{"formula": "RbNaH2O2", "sg": "Pm", "case": "Ag substituting for Na, 1 in 6", "xc": "PBEsol", "ΔE_sub [eV]": 1.89}
{"formula": "monoclinic ordered Hf0.5Zr0.5N", "sg": "#12", "xc": "MS2", "remark": "doubtful: it includes the strain energy of another functional's geometry", "ΔHf [eV/atom]": -1.86}
{"formula": "CaF2-type NiSi2", "case": "neutral vacant Ni site, in the silicon-rich limit, using a cell of 24 atoms", "xc": "LDA", "remark": "doubtful: it includes the strain energy of another functional's geometry", "formation energy [eV]": 1.39}
{"formula": "(010) monoclinic Li2ScBiS4 surface", "sg": "#12", "case": "film 5.7 angstroms in thickness", "xc": "PBEsol", "average nearest-neighbor distance [Å]": 2.473, "z_max − z_min of the slab's atomic positions [Å]": 4.021, "smallest interatomic separation [Å]": 2.393}
{"formula": "Ruddlesden-Popper Rb2CdCl4", "xc": "HSE06", "theoretical band gap [eV]": 4.64}
{"formula": "(11-20) rhombohedral ZnSiN2 surface", "sg": "#160", "case": "film 9.3 angstroms in thickness", "xc": "HSE06@PBE", "conduction band minimum below the vacuum level [eV]": 3.94}
{"formula": "hexagonal ZrMoS4", "sg": "#187", "case": "Br substitutional on S (next to 3 Zr), 1 out of 16", "xc": "PET-OMat-S (machine-learned potential)", "remark": "doubtful: it includes the strain energy of another functional's geometry", "ΔE_sub [eV]": -0.48}
{"formula": "(110) β-HgS surface", "sg": "#216", "case": "film 14.6 angstroms in thickness", "xc": "PBE", "ionization energy [eV]": 5.60, "experiment": "HgS (phase not stated): ionisation energy = 5.9 eV (photoelectric threshold)"}
{"formula": "Ti", "case": "(10-10) film, about 10 Å thick, with Ta for the outermost Ti", "xc": "PBE", "vacuum work function [eV]": 4.76}
{"formula": "trigonal Sc2InN3", "sg": "#164", "case": "O substitutional on N (next to 3 In and 3 Sc), 1 out of 12", "xc": "PBEsol", "lattice parameter along the a axis [Å]": 3.212, "c-axis lattice parameter [Å]": 7.817, "mean dopant–neighbour distance over the 6 closest atoms [Å]": 2.318, "relative change in volume per atom [%]": -0.097}
{"formula": "(001) monoclinic ZrS2 surface", "sg": "#14", "case": "film 9.3 angstroms in thickness", "xc": "HSE06@PBE", "theoretical smallest valence-to-conduction band gap at the same k-point [eV]": 2.228}
{"formula": "Pb3Si2C3", "case": "neutral vacant Pb site (next to 3 C) in a sheet, 32-atom simulation cell", "xc": "PBEsol", "remark": "doubtful", "electronic density of states near the Fermi level (within about 0.4 eV) [states/eV per atom]": 0.272}